r²SCAN on HSE06 geometries gives N on O's site next to N on O's site in monoclinic ZrO2 (space group P21/c) (charge +1, spin 1/2, on the O site with 3 Zr at a mean 2.09 Å and the O site with 3 Zr at a mean 2.09 Å, about C1 symmetry, nucleus: N with 1 N at 1.35 Å and 3 Zr at 2.21 to 2.22 Å, part of the defect, 1.35 Å from the atom with the most spin) (remark: in a test radical the isotropic part was over 25% off the all-electron value) an a_iso(¹⁴N) of 10.5 MHz and a ¹⁴N anisotropic hyperfine constant b (A∥ = a + 2b) of 13.0 MHz.
PBEsol on HSE06 geometries gives C_N–P_Si in disilicon dinitride oxide (space group Cmc21, No. 36) (charge +1, spin 1/2, about C1 symmetry, nucleus: N with 3 Si at 1.71 to 1.74 Å, 2.84 Å from the atom with the most spin) an a_iso(¹⁴N) of 5.18 MHz, a ¹⁴N anisotropic hyperfine constant b (A∥ = a + 2b) of 2.26 MHz, a ¹⁴N NQCC of -1.92 MHz and a N↑ − N↓ in the atom's Voronoi cell of 0.043 electrons.
DD-PBE0 on HSE06 geometries gives Ca on Al's site next to O on N's site in wurtzite AlN (space group P63mc) (charge +1, spin 1/2, about C1 symmetry, nucleus: N with 4 Al at 1.86 to 1.90 Å, 2.8 Å from the atom with the most spin) an a_iso(¹⁴N) of 3.88 MHz, a ¹⁴N anisotropic hyperfine constant b (A∥ = a + 2b) of 3.52 MHz, a ¹⁴N NQCC of 0.18 MHz and a N↑ − N↓ in the atom's Voronoi cell of 0.061 electrons.
HSE06 hybrid DFT predicts that Ru_Ga in wurtzite gallium nitride (charge 0, spin 1/2, about Cs symmetry, nucleus: N with 3 Ga at 1.91 to 1.95 Å and 1 Ru at 2.03 Å, 2.03 Å from the atom with the most spin, mean of 2 alike) has an a_iso(¹⁴N) of 14.3 MHz, a ¹⁴N anisotropic hyperfine constant b (A∥ = a + 2b) of 4.34 MHz, a ¹⁴N NQCC of -0.62 MHz, an EFG asymmetry (V_xx − V_yy)/V_zz of 0.76, a N↑ − N↓ in the atom's Voronoi cell of 0.073 electrons and an atomic s spin population ρ_s (PAW sphere) of 0.005 electrons.